- reconstructed, unterminated β-Si₃N₄(0001) slab, one impact of a neutral 35 eV Ar atom, incident along the normal, on a line that passes 1.78 Å from N 0.8 Å below the top and 0.46 Å from Si 1.9 Å below the top, slab at 0 K: r2SCAN molecular dynamics (remark: not checked against measurements; one trajectory, not a mean) final number of broken substrate bonds 0.00